{"formula": "amorphous InGaZnO4 (cooled at 270 K/ps)", "case": "H atom (of a hydroxyl; nearest O at 0.967 and 2.60 Å; its O has Ga at 1.86 Å (which has 4 O), In at 2.20 Å (5 O)) at interstitial H (charge -1; as a hydroxyl; nearest metals Ga at 2.5 Å, In at 2.7 Å, Zn at 3.0 Å, In at 3.4 Å and In at 3.5 Å)", "xc": "LAK on r2SCAN geometries", "remark": "such values missed their lab check, which had only other elements; a learned potential made the glass; it may ionize in a larger cell; metals trap two of the electrons, and in HSE06 such forms are almost never as stable as charge +1", "²H QCC (C_Q) [MHz]": 0.298, "ηQ": 0.07}